Computed values

At the r2SCAN molecular dynamics level, one impact of a neutral 25 eV H atom on bare amorphous Al2O3 (incident along the normal, aimed at a point 0.1 Å from the highest Al atom, on a line that passes 0.10 Å from Al 0.5 Å below the top and 1.69 Å from O at the top, slab at 0 K) (remark: not checked against measurements; one trajectory, not a mean; a learned potential made the glass) shows a final kinetic energy of the scattered H atom of 21.91 eV, a final-to-initial energy ratio of scattered H of 87.6 %, an outgoing angle of the reflected hydrogen atom with respect to the surface normal of 22 deg and a deflection angle of the reflected H from its incoming direction of 158 deg.